Simulation summary

a-InGaZnO4 obtained at a quenching rate of 3 K ps⁻¹, Zn atom (bonded to 5 O; 2.51 Å from the defect) at an O vacancy holding two H (charge +2; as one H on metal and a hydroxyl; the missing O was bonded to 1 In, 1 Ga and 1 Zn; nearest metals In at 2.0 Å, Ga at 2.0 Å, Zn at 2.5 Å, Zn at 2.9 Å and Ga at 2.9 Å) by DFT (r2SCAN) (remark: such values missed their lab check; a learned potential made the glass) -> ⁶⁷Zn quadrupole coupling C_Q (eQV_zz/h) 11.6 MHz, EFG asymmetry parameter η 0.82